uranium pentoxide (U2O5) (space group Cmcm)
functional: r2SCAN+U
ρ: 9.81 g/cc
energy relative to competing phases: 81 meV atom⁻¹
experiment: U2O5 (phase not stated): density 8.33 g/cm³ (X-ray density, X-ray diffraction)

molybdomenite (lead selenite)
functional: r2SCAN+rVV10
ρ: 7.14 g/cc
energy relative to competing phases: -63 meV atom⁻¹
atomisation energy per atom: 4.03 eV atom⁻¹
experiment: density 7 g/cm³ (monoclinic, 298 K)

Pd3Tl (space group Pm-3m)
functional: r2SCAN
ρ: 13.12 g/cc
energy relative to competing phases: 35 meV atom⁻¹
atomisation energy per atom: 3.81 eV atom⁻¹
N(E_F): 0.86 per eV per atom

WCoB (space group Pnma)
functional: r2SCAN
ρ: 13.94 g/cc
energy relative to competing phases: -18 meV atom⁻¹
atomisation energy per atom: 6.65 eV atom⁻¹
N(E_F): 0.20 per eV per atom
experiment: density 13.69 g/cm³